DFT results

| compound | system | method | remark | stable charge with the Fermi level at the VBM of amorphous InGaZnO4 [e] | stable charge with the Fermi level at the CBM of amorphous InGaZnO4 [e] |
|---|---|---|---|---|---|
| O-deficient site (V_O) with added N close to the a-Al₂O₃/a-InGaZnO₄ interface | 0.4 Å into the amorphous Al2O3 from interface 2 | TASK | one site in one model; shallow levels aren't counted; includes a wider rearrangement of the stack | 4 | -1 |
| an O vacancy with added H near the interface of amorphous SiO2 on amorphous InGaZnO4 | 3.3 Å into the amorphous InGaZnO4 from interface 1 | HISS | one site in one model; shallow levels aren't counted; the passivant doesn't stay bonded at the defect; includes a wider rearrangement of the stack; its depth differs with its charge | 3 | 1 |